Simulation summary

r²SCAN gives niobium monoxide (NbO) [Pm-3m, #221] (r2SCAN-relaxed structure) a Fermi velocity averaged over the Fermi surface of 6.58 ×10⁵ m/s.
a collision-limit estimate on r²SCAN-D4//PBE0-D3(BJ) predicts that the gas-phase reaction InCl(OH)2 → In(OH)2 + Cl (remark: not checked against measurements) has a log₁₀ of the upper-bound high-pressure-limit rate coefficient in s⁻¹ at 200 °C of -23.0, a log₁₀ of the upper-bound high-pressure-limit rate coefficient in s⁻¹ at 300 °C of -16.0 and a log₁₀ of the upper-bound high-pressure-limit rate coefficient in s⁻¹ at 400 °C of -11.2.
LAK on r²SCAN geometries gives an O atom (bonded to 2 In and 2 Zn; 3.91 Å from the defect) at interstitial H (charge +1; as a hydroxyl; nearest metals Zn at 2.4 Å, Zn at 2.5 Å, Zn at 2.6 Å, In at 2.7 Å and Zn at 2.8 Å) in amorphous In-Zn oxide (In:Zn = 1:3) (remark: such values missed their lab check; a learned potential made the glass; includes a lasting rearrangement of the glass) a ¹⁷O quadrupolar coupling constant C_Q of -1.81 MHz.
transition-state theory on ωB97M(2)//PBE0-D3(BJ) gives the gas-phase reaction GeH3(NMe2) → GeH4 + MeN=CH2 (remark: not checked against measurements) a lg(k∞/s⁻¹) at T = 200 °C of -23.6, a lg(k∞/s⁻¹) at T = 300 °C of -17.2 and a lg(k∞/s⁻¹) at T = 400 °C of -12.6.
r²SCAN predicts that a free-standing 1.07 nm thick (111) film of nickel monoaluminide (NiAl) [Pm-3m, #221] (13 atomic layers, Al-terminated on both sides, ordered N adlayer of 7.1 atoms/nm² on the top surface, T = 300 K, transport along [1-21]) (remark: not checked against measurements) has a ballistic conductance per unit width for a Fermi level shift of -0.2 eV of 9.31 G₀/nm, a ballistic conductance per unit width for a Fermi level shift of -0.1 eV of 9.24 G₀/nm, a ballistic conductance per unit width for a Fermi level shift of +0.1 eV of 7.95 G₀/nm and a ballistic conductance per unit width for a Fermi level shift of +0.2 eV of 7.41 G₀/nm.
HSE06 on r²SCAN+rVV10 geometries predicts that w-AlN with 6.25% Hf and 2.08% compensating vacancies on the cation sublattice (0 GPa, one Al44Hf3N48 quasirandom supercell, lowest of the unconstrained ferroelectric switching paths found, 48 formula units) (remark: not checked against measurements) has an energy barrier for polarization reversal of 77.0 meV per formula unit.
HSE06 (relaxed in HSE06) predicts that oxygen vacancy (V_O) in amorphous indium gallium zinc oxide with In:Ga:Zn = 10:1:1 (site-averaged, EF at the CBM, relative to ½O2) (remark: a learned potential made the glass; not checked against measurements) has an E^f (q = +2) of 2.25 eV.
CCSD(T)//ωB97X-D3(BJ) predicts that the gas-phase ion-pair formation e⁻ + SnMeF2 → SnF2⁻ + CH3⁺ + e⁻ (remark: not checked against measurements) has a 0 K thermochemical threshold energy of 9.47 eV.
HSE06 predicts that V(Ga) in α-gallium nitride (charge -1, spin 1, about Cs symmetry, nucleus: Ga with 4 N at 1.86 to 1.97 Å, 3.87 Å from the atom with the most spin) has a ⁶⁹Ga quadrupole coupling constant of -27.4 MHz, an EFG asymmetry parameter η of 0.01, a net unpaired spin inside the atomic Voronoi polyhedron of -0.002 electrons, an integrated s spin density inside the atomic PAW sphere of -0.001 electrons, a site-projected net spin of p character (PAW sphere) of -0.002 electrons and a d-orbital spin population in the atom's PAW sphere of 0.001 electrons.
ωB97X-D3(BJ) gives gaseous BaI2⁺ (doublet, rearranged, cation of: barium diiodide) a harmonic frequency ω_1 (of 3 modes, lowest first) of 115 cm^-1, a harmonic frequency ω_2 (of 3 modes, lowest first) of 129 cm^-1 and a harmonic frequency ω_3 (of 3 modes, lowest first) of 185 cm^-1.
r²SCAN gives a peroxide defect (q = +2) formed by hole self-trapping in amorphous In-Ga oxide with In:Ga = 1:1 (in a few-Å radius around an O site at the VB edge, original nearest neighbors Ga 1.85 Å, In 2.02 Å, In 2.22 Å) (remark: a learned potential made the glass; not checked against measurements, and a related check on crystals missed; one site in one model) a transition level (2+/0) below Ec of 1.30 eV and a transition level (2+/0) above Ev of 0.27 eV.
RPBE//rev-vdW-DF2 gives the reaction Ta(CH3)3Cl2* + AlI2* → Ta(CH3)3Cl* + AlClI2* on the Al-terminated Al3Ta(110) surface (remark: this method puts whole depositions too far uphill; an adsorbed state has a lower form, perhaps behind a barrier) an energy of reaction with all species adsorbed separately of -1.33 eV.
rev-vdW-DF2 predicts that the reaction Ru(PhEt)(chd)* → Ru(cyclo[CH2CHCHCHCHCH])(PhEt)* + H* on Ru(0001) precovered with 1.3 PhEt per nm² (1.59 nm² cell, PhEt: ethylbenzene, chd: 1,3-cyclohexadiene) has a r(C···H) of the scissile bond in the transition structure of 1.59 Å, an imaginary frequency of the transition state (magnitude, rigid slab) of 908 cm^-1, a net charge on the adsorbate at the saddle point (Bader partitioning) of -0.22 e and a zero-point vibrational energy correction to the forward reaction barrier of -0.11 eV.
r²SCAN+rVV10 gives Ce-doped polar orthorhombic ZrO2 (Pca2₁) with Ce on 6.25% of cation sites ((001) film, -2% epitaxial strain, one Zr30Ce2O64 SQS supercell) (remark: not checked against measurements) an εr^S (static, mean) of 24.7, a through-thickness static dielectric constant at fixed strain of 28.0, a tr(ε∞)/3 of 5.19, a static dielectric tensor component ε11 at fixed strain, with 1 along the long axis a of 21.0, a clamped static relative permittivity along b of 25.3 and a static relative permittivity εr along the polar c-axis at constant strain of 28.0.
r²SCAN-D4//ωB97X-D3(BJ) gives the gas-phase dissociative ionization e⁻ + SnH2(thf) → SnH2⁺ (as loosely held pieces) + THF + 2 e⁻ (thf: tetrahydrofuran) (remark: not checked against measurements) a 0 K thermochemical threshold energy of 8.57 eV.
PBE0-D3(BJ)//ωB97X-D3(BJ) gives the gas-phase dissociative ionization e⁻ + Sn(vinyl)4 → Sn(vinyl)3⁺ + C2H3 + 2 e⁻ (remark: not checked against measurements) a 0 K thermochemical threshold energy of 9.30 eV.
rev-vdW-DF2//r²SCAN+rVV10 gives the reaction Ga* + F* + CH3OH(g) → Ga(OCH3)* + HF(g) at a top Ga atom (originally bonded to 3 F and 2 O) on fluorinated β-Ga2O3(010), with 11.6 F per nm² (1.37 nm² cell) (remark: not checked against measurements; the surface is metastable, as it has a lower form) a reaction energy of the ligand's uptake of -0.23 eV.
r²SCAN + transition-state theory with r²SCAN vibrations gives trinickel silicide (Ni3Si) [Pm-3m, #221] (at stoichiometry) (remark: this method missed its lab check on diffusion in compounds; uses lower magnetic states in which it wasn't relaxed) an Arrhenius activation energy of the Ni net-transport diffusion coefficient (not the tracer one) at 300 °C of 2.58 eV, a log10 of the mass-transport (non-tracer) diffusion coefficient of Ni in cm²/s at 100 °C of -35.4, a log10 of the mass-transport (non-tracer) diffusion coefficient of Ni in cm²/s at 300 °C of -23.2, a log10 of the mass-transport (non-tracer) diffusion coefficient of Ni in cm²/s at 400 °C of -19.9, a pre-exponential term D0 of Ni diffusion (net transport, not tracer) of 0.3 cm²/s and an activation volume for net-transport (non-tracer) diffusion of Ni of 0.90 atomic volumes.
CCSD(T)//ωB97X-D3(BJ) gives the gas-phase dissociative ionization e⁻ + SiH2Me → SiH2 + CH3⁺ + 2 e⁻ (remark: not checked against measurements) a 0 K thermochemical threshold energy of 12.53 eV.
r²SCAN+rVV10 gives the etch step (*O)SiF3 + CF4(g) → *OCF3 + SiF4(g) (CF4 breaking the last Si-O back bond; once the site has reacted with 1 HF) on a-SiO2 surface at a coverage of 4.1 F nm⁻² (initial d(Si-F) = 1.56, 1.57, 1.57 Å and d(Si-O) = 1.61 Å at the reacting Si, 1.61 Å bond broken, cell area 1.45 nm²) (remark: one edge is a state of the slab's back; one patch of a glass that a learned potential made; one site of one small amorphous model; the surface is metastable, as it has a lower form) an E_LUMO − E_vac of the slab (after the step, any gaseous product desorbed) of -2.37 eV.
PBEsol gives WC [P-6m2] (WC-type structure, in shear on (10-10) along [-12-10], other stresses relaxed) a shear component of the Cauchy stress at an imposed shear strain of 21% of 40.3 GPa, a shear component of the Cauchy stress at an imposed shear strain of 24.5% of 42.5 GPa, a shear component of the Cauchy stress at an imposed shear strain of 28% of 42.6 GPa, a shear component of the Cauchy stress at an imposed shear strain of 29.8% of 42.0 GPa and a shear component of the Cauchy stress at an imposed shear strain of 31.5% of 40.9 GPa.
ωB97X-D3(BJ) gives gaseous SnH2Ph (name: dihydrido(phenyl)tin) a Hirshfeld charge q(Sn) of 0.29 e, a charge from Hirshfeld population analysis on each terminal H bound to the central Sn of -0.09 e, a Hirshfeld charge on the phenyl ligand of -0.10 e, an unpaired spin population on tin from Hirshfeld analysis of 0.77, a Hirshfeld spin population per terminal H on the central Sn of 0.06 and a Hirshfeld spin population on the phenyl ligand of 0.11.
HSE06 gives polar orthorhombic (Pca21) HfO2 with 50% Zr on the cation sites, the dopants filling adjacent cation planes in turn, normal to the a axis (cell and ions relaxed to zero stress, Hf16Zr16O64 cell, single-domain state, 1 along the long axis, 3 along P measured from the fluorite phase) (remark: not checked against measurements) a stiffness matrix element C11 of 370 GPa, a stiffness matrix element C22 of 415 GPa, a stiffness matrix element C33 of 406 GPa, a stiffness matrix element C23 of 132 GPa, a stiffness matrix element C13 of 105 GPa and a stiffness matrix element C12 of 141 GPa.
non-spin-polarized r²SCAN+rVV10//rev-vdW-DF2 gives the reaction MoCl4* + Si* → MoCl3* + SiCl* on tetragonal MoSi2(112) (remark: the same calculation in rev-vdW-DF2 missed its lab check; these minima needn't be the lowest) an Ea,fwd (from the adjacent pre-TS minimum) of 0.787 eV and an intrinsic reverse barrier from the local minimum adjoining the transition state on the product side of 0.544 eV.